First-principles data

According to r²SCAN, rhombohedral Sc3Ir4In (R-3m) has a formation energy of -0.9 eV per atom.